With r²SCAN, we obtain for LaPdSn2 [P21/m] an elastic stiffness constant C46 of 4.3 GPa.
Calculations on Na2Li2PbO4 [C2/m] with r²SCAN shifted to the HSE06 gap yield a n∞ of 1.84, a clamped-ion dielectric permittivity ε(∞) of 3.37, a refractive index at a wavelength of 589 nm of 1.90, a Δn(λ → ∞) of 0.095, a birefringence at 589 nm of 0.102 and an Abbe number Vd of 16.
Calculations on TaPt9In2 [P4/mmm] with r²SCAN yield a heat of formation of -0.60 eV/atom.
Calculations on La2Pd3InGe4 [P-4m2] with r²SCAN yield an atomic volume of 20.4 Å³ per atom.
Calculations on Ag3Sc3HfTe8 [R-3m] with r²SCAN+rVV10 shifted to the HSE06 gap yield a n∞ of 3.39, a clamped-ion dielectric permittivity ε(∞) of 11.5, a refractive index at a wavelength of 589 nm of 4.51, a Δn(λ → ∞) of 0.290, a birefringence at 589 nm of 0.590 and an energy at which direct absorption first reaches 1 per micrometre of 1.17 eV.
With r²SCAN, we obtain for Ti2VB6 [P6/mmm] a ρλ along the worst axis of 10.2 ×10⁻¹⁶ Ω m².
With r²SCAN, we obtain for Ti3C2S [P63/mmc] an interband part of Im ε(ω) at a photon energy of 3 eV of 10 and an interband part of Im ε(ω) at a photon energy of 5 eV of 11.
Calculations on the 193Ir Mössbauer spectrum of Nb14WIr [Cmmm] with r²SCAN yield a δIS (Ir, rel. to Ir metal) of 1.45 mm/s.